Mn2AlB2 MAB phase by WC => magnetic moment 0.1 μ_B/atom
MnPS3, two-dimensional (2D) nanosheet by DFT (LDA) => magnetic moment 0.4 μ_B/atom
Nb4VN5 (C2/m) by DFT (PBEsol) (remark: not the ground state) => magnetic moment 0.0 μ_B/atom
Cu2MnSnSe4 (Fmm2) by DFT (PBE) => magnetic moment 0.6 μ_B/atom
Co3NiB2 (Fmm2), -0.75% [010] uniaxial strain by DFT (PBE) => magnetic moment 0.4 μ_B/atom
LiMnF3 (R-3) by DFT (r2SCAN) => magnetic moment 0.0 μ_B/atom
SrBaRu2O6 (Fm-3m), at a pressure of 2 GPa by DFT (r2SCAN) => magnetic moment 0.5 μ_B/atom
NaMnH3 (Pm-3m) by LDA (VWN) (remark: not the ground state) => magnetic moment 0.0 μ_B/atom
Cs2LiCoF6 (R-3m) by DFT (r2SCAN) => magnetic moment 0.4 μ_B/atom
SrMn2As2 (P-3m1), lattice fixed to that of SrMn2P2 by rev-vdW-DF2 => magnetic moment 0.8 μ_B/atom
Mg3PdCo8 (P-4m2) by revPBE => magnetic moment 1.0 μ_B/atom
rutile CrO2 (P42/mnm) by DFT (r2SCAN) (remark: not the ground state) => magnetic moment 0.0 μ_B/atom [expt.: saturation moment per atom = 0.67 μB (approximate)]
WMoCo6 (P-6m2) by DFT (r2SCAN) => magnetic moment 0.4 μ_B/atom
VSeTe (P-6m2), (0001) biaxial strain, ε∥ = -3.6%, ε⊥ = 0 by rev-vdW-DF2 => magnetic moment 0.3 μ_B/atom
ScVBr6 (P-31m), +1% [1-100] uniaxial strain by rVV10 => magnetic moment 0.2 μ_B/atom
CoNi2Cu (P4mm), (001) plane strained biaxially by -1% by DFT (PBE) => magnetic moment 0.7 μ_B/atom
BiMn2ScO6 (R3), (0001) plane strained biaxially by -2.4% by hybrid DFT (HSE06) => magnetic moment 0.8 μ_B/atom
VNbS4, two-dimensional (2D) nanosheet, isotropic in-plane strain of +2% by DFT (PBEsol) => magnetic moment 0.2 μ_B/atom
NaCa3V4O12 (R-3) by DFT (r2SCAN) => magnetic moment 0.1 μ_B/atom
NiAs-type CrTe (P63/mmc), +1% uniaxial strain along [11-20] by DFT (r2SCAN) => magnetic moment 2.0 μ_B/atom [expt.: unstrained CrTe (NiAs type, P63/mmc): saturation moment per atom = 1.15 μB]
CoFe (R-3m) by DFT (PBE) => magnetic moment 1.9 μ_B/atom [expt.: CoFe (Pm-3m): saturation moment per atom = 2.4 μB (nearly complete atomic order)]
V3TlO7 (P21/m) by DFT (r2SCAN) => magnetic moment 0.2 μ_B/atom
Gd2GeSi (Amm2) by DFT (PBEsol) => magnetic moment 3.6 μ_B/atom
MnSnS2 (C2/m) by TPSS => magnetic moment 0.0 μ_B/atom
LaVGe3 (P63/mmc) by DFT (PBE) => magnetic moment 0.0 μ_B/atom
IrRhCo8 (P3m1), (0001) plane strained biaxially by +1.5% by DFT (PBE) => magnetic moment 1.4 μ_B/atom
Mo2FeB2 (P4/mbm), +2% uniaxial deformation along [100], cell otherwise fixed by SCAN => magnetic moment 0.5 μ_B/atom
CrCoF2Cl2 (Cmmm) by DFT (PBEsol) => magnetic moment 0.2 μ_B/atom
Ti2PbSnO6 (Pmm2) by DFT (PBE) => magnetic moment 0.1 μ_B/atom
Ba2CuCrF8 (Fmmm) by DFT (PBE) => magnetic moment 0.4 μ_B/atom
PdMnSb (I-4m2) by DFT (PBEsol) (remark: not the ground state) => magnetic moment 0.0 μ_B/atom [expt.: PdMnSb (C1b, F-43m): saturation moment per atom = 1.32 μB]
GdAlPb (Cmcm) by PBE+U => magnetic moment 0.0 μ_B/atom